Crystal & Space group & Case & Method & Remark & Transition level above valence band (0/-1) [eV] \\
\hline
cubic CaF2 & Fm-3m & H_i-Y_Ca associate & r²SCAN & the host may rearrange around Y_Ca–H_i(-1) & 7.76 \\